DFT results

Task: estimate the r2SCAN meta-GGA result for Sc6GeP2Se3 [C2/m, no. 12].
Answer: ε2^inter(3 eV) 8.4 and ε2^inter(5 eV) 9.0

Task: estimate the r2SCAN meta-GGA result for Sc3SnSe2 [Immm, no. 71].
Answer: ε2^inter(3 eV) 11 and ε2^inter(5 eV) 6.9

Task: estimate the r2SCAN meta-GGA result for Y5Ru2Sb [I4/mcm, no. 140].
Answer: ε2^inter(0.5 eV) 53, ε2^inter(0.75 eV) 42, ε2^inter(1 eV) 30, ε2^inter(1.25 eV) 27, ε2^inter(1.5 eV) 26 and ε2^inter(2 eV) 20

Task: estimate the r2SCAN meta-GGA result for Cu7Ag2 [I4/mmm, no. 139].
Answer: ε2^inter(3 eV) 5.3 and ε2^inter(5 eV) 5.6

Q: What does r2SCAN meta-GGA give for Ca3Mg4Ga4 [Immm]?
A: The ε2^inter(3 eV) is 9.2 and the ε2^inter(5 eV) is 4.1.

Task: estimate the r2SCAN meta-GGA result for La2Pd4ZnSn3 [P-4m2].
Answer: ε2^inter(3 eV) 8.2 and ε2^inter(5 eV) 6.2

Q: What does r2SCAN meta-GGA give for HfZrRh2Cu2In2 [P-4m2, no. 115]?
A: The ε2^inter(0.5 eV) is 35, the ε2^inter(0.75 eV) is 8.4, the ε2^inter(1 eV) is 16, the ε2^inter(1.25 eV) is 41, the ε2^inter(1.5 eV) is 18 and the ε2^inter(2 eV) is 9.4.

Q: What does r2SCAN meta-GGA give for CaZrTiIr2 [I-4m2, no. 119]?
A: The ε2^inter(3 eV) is 11 and the ε2^inter(5 eV) is 13.

Task: estimate the r2SCAN meta-GGA result for V2CrFe [P4/mmm, no. 123].
Answer: ε2^inter(3 eV) 28 and ε2^inter(5 eV) 9.9

Task: estimate the r2SCAN meta-GGA result for Sr2Pt7AlP3 [I-4m2, no. 119].
Answer: ε2^inter(0.5 eV) 46, ε2^inter(0.75 eV) 39, ε2^inter(1 eV) 37, ε2^inter(1.25 eV) 31, ε2^inter(1.5 eV) 29 and ε2^inter(2 eV) 19

Q: What does r2SCAN meta-GGA give for Mg2AuGe [Pmmn, no. 59]?
A: The ε2^inter(0.5 eV) is 95, the ε2^inter(0.75 eV) is 89, the ε2^inter(1 eV) is 66, the ε2^inter(1.25 eV) is 42, the ε2^inter(1.5 eV) is 29 and the ε2^inter(2 eV) is 17.

Task: estimate the r2SCAN meta-GGA result for LaMgIn3 [I-4m2, no. 119].
Answer: ε2^inter(0.5 eV) 54, ε2^inter(0.75 eV) 37, ε2^inter(1 eV) 31, ε2^inter(1.25 eV) 25, ε2^inter(1.5 eV) 22 and ε2^inter(2 eV) 26

Q: What does r2SCAN meta-GGA give for La2Mg4NiAu [Amm2, no. 38]?
A: The ε2^inter(0.5 eV) is 65, the ε2^inter(0.75 eV) is 43, the ε2^inter(1 eV) is 30, the ε2^inter(1.25 eV) is 24, the ε2^inter(1.5 eV) is 27 and the ε2^inter(2 eV) is 23.

Q: What does r2SCAN meta-GGA give for La2Rh4Sb3 [Cmce]?
A: The ε2^inter(3 eV) is 14 and the ε2^inter(5 eV) is 11.

Q: What does r2SCAN meta-GGA give for Sc2RuGa3 [P6_3/mmc, no. 194]?
A: The ε2^inter(3 eV) is 16 and the ε2^inter(5 eV) is 10.

Q: What does r2SCAN meta-GGA give for Sr2Au3GaGe4 [P-4m2, no. 115]?
A: The ε2^inter(3 eV) is 12 and the ε2^inter(5 eV) is 6.6.

Task: estimate the r2SCAN meta-GGA result for YNiPd [Imma, no. 74].
Answer: ε2^inter(3 eV) 12 and ε2^inter(5 eV) 7.5

Task: estimate the r2SCAN meta-GGA result for Fe2CoNiN [P4/mmm, no. 123].
Answer: ε2^inter(0.5 eV) 37, ε2^inter(0.75 eV) 33, ε2^inter(1 eV) 30, ε2^inter(1.25 eV) 23, ε2^inter(1.5 eV) 24 and ε2^inter(2 eV) 17

Task: estimate the r2SCAN meta-GGA result for Zr3PdPt2Zn2In [Amm2, no. 38].
Answer: ε2^inter(3 eV) 13 and ε2^inter(5 eV) 9.9

Task: estimate the r2SCAN meta-GGA result for SrAgZnGe2 [I-4m2, no. 119].
Answer: ε2^inter(0.5 eV) 8.9, ε2^inter(0.75 eV) 12, ε2^inter(1 eV) 12, ε2^inter(1.25 eV) 12, ε2^inter(1.5 eV) 21 and ε2^inter(2 eV) 15

Task: estimate the r2SCAN+rVV10 result for La3SbTe2 [Immm, no. 71].
Answer: ε2^inter(3 eV) 6.4 and ε2^inter(5 eV) 9.3

Task: estimate the r2SCAN meta-GGA result for Y3C2Bi [P63/mmc].
Answer: ε2^inter(3 eV) 9.3 and ε2^inter(5 eV) 5.4

Q: What does r2SCAN meta-GGA give for La3Ga4Si6 [P-3m1]?
A: The ε2^inter(3 eV) is 18 and the ε2^inter(5 eV) is 8.4.

Task: estimate the r2SCAN meta-GGA result for Rh4Sb3As [Pm, no. 6].
Answer: ε2^inter(3 eV) 14 and ε2^inter(5 eV) 14

Task: estimate the r2SCAN meta-GGA result for Mg3AgIn4 [C2/m, no. 12].
Answer: ε2^inter(0.5 eV) 138, ε2^inter(0.75 eV) 87, ε2^inter(1 eV) 56, ε2^inter(1.25 eV) 38, ε2^inter(1.5 eV) 34 and ε2^inter(2 eV) 17

Task: estimate the r2SCAN meta-GGA result for HfTiSbAs [P6_3mc, no. 186].
Answer: ε2^inter(0.5 eV) 54, ε2^inter(0.75 eV) 40, ε2^inter(1 eV) 33, ε2^inter(1.25 eV) 24, ε2^inter(1.5 eV) 21 and ε2^inter(2 eV) 17

Task: estimate the r2SCAN+rVV10 result for Ta2Te [P4/nmm].
Answer: ε2^inter(0.5 eV) 49, ε2^inter(0.75 eV) 32, ε2^inter(1 eV) 33, ε2^inter(1.25 eV) 24, ε2^inter(1.5 eV) 22 and ε2^inter(2 eV) 24

Task: estimate the r2SCAN meta-GGA result for CaRh2GaP [I4mm, no. 107].
Answer: ε2^inter(3 eV) 11 and ε2^inter(5 eV) 5.2

Task: estimate the r2SCAN+rVV10 result for Au3Bi2Sb [Cmcm, no. 63].
Answer: ε2^inter(0.5 eV) 104, ε2^inter(0.75 eV) 41, ε2^inter(1 eV) 27, ε2^inter(1.25 eV) 19, ε2^inter(1.5 eV) 14 and ε2^inter(2 eV) 14

Task: estimate the r2SCAN meta-GGA result for Zr3RhPt2ZnIn2 [Amm2, no. 38].
Answer: ε2^inter(3 eV) 17 and ε2^inter(5 eV) 9.6

Task: estimate the r2SCAN meta-GGA result for Ti10RhSb5 [I422, no. 97].
Answer: ε2^inter(3 eV) 14 and ε2^inter(5 eV) 9.4

Q: What does r2SCAN meta-GGA give for Sc2PtSn [P4/mmm]?
A: The ε2^inter(0.5 eV) is 29, the ε2^inter(0.75 eV) is 33, the ε2^inter(1 eV) is 29, the ε2^inter(1.25 eV) is 34, the ε2^inter(1.5 eV) is 29 and the ε2^inter(2 eV) is 16.